PBEsol gives VAu₃ (P4/nmm, tetragonal) a cell length a of 3.107 Å, a cell length c of 13.34 Å, a calculated density of 16.55 g/cm^3, an average nearest-neighbor distance of 2.717 Å and a shortest interatomic distance of 2.500 Å. PBEsol predicts that a neutral native Al interstitial in Y₂Cu₃Zn₄Al (P4̄m2, tetragonal) (40 atoms per supercell, pure elements as reference) (remark: doubtful: it relaxed to a cell whose proportions differ from the given one's by over 8%) has a formation enthalpy of 0.48 eV.